Simulation summary

MnGeSb₂O₈ (space group Cmmm) by PBEsol (remark: not the ground state) => ΔH_f -1.49 eV atom⁻¹
Zr₃O (space group P6₃22) by r2SCAN+rVV10 => ΔH_f -1.56 eV atom⁻¹
RhPdIn₂ (space group Pm3̄m) by MACE-MPA-0 (machine-learned potential) => ΔH_f -0.46 eV atom⁻¹
NbW₃Se₇Te (space group P3m1) by SevenNet-0 (machine-learned potential) (remark: doubtful: it includes the strain energy of another functional's geometry) => ΔH_f -0.61 eV atom⁻¹
Ti₃RuRh₂ (space group P4/mmm) by TPSS (remark: doubtful: it includes the strain energy of another functional's geometry) => ΔH_f -0.73 eV atom⁻¹
Hf₂Ti₂N (space group Cmmm) by HSE06 => ΔH_f -0.79 eV atom⁻¹
VMnFeGa (space group P4̄3m) by SevenNet-0 (machine-learned potential) => ΔH_f -0.30 eV atom⁻¹
La₂YNi₉ (space group R3̄m) by r2SCAN => ΔH_f -0.30 eV atom⁻¹
Pb₂HgSeTe₂ (space group I4/mmm) by PET-OMat-S (machine-learned potential) => ΔH_f -0.27 eV atom⁻¹
Au2NiSn (space group R3m) by HSE06 => ΔH_f 0.04 eV atom⁻¹
Pd6InSb (space group P4/mmm) by HSE06 (remark: doubtful: it includes the strain energy of another functional's geometry) => ΔH_f -0.63 eV atom⁻¹
CdGe₂Br₆ (space group C2/m) by HSE06 (remark: doubtful: it includes the strain energy of another functional's geometry) => ΔH_f -0.75 eV atom⁻¹
Zr₂TiWSi₄ (space group Pm) by LAK (remark: doubtful: it includes the strain energy of another functional's geometry) => ΔH_f -0.54 eV atom⁻¹
C₃S₂ (space group Cmce) by HSE06+D3(BJ) (remark: doubtful: it includes the strain energy of another functional's geometry) => ΔH_f 0.66 eV atom⁻¹
CaIn₂PbCl₆ (space group R3) by PBEsol => ΔH_f -1.38 eV atom⁻¹
Ta2NbW2Si4 (space group C2/m) by r2SCAN => ΔH_f -0.25 eV atom⁻¹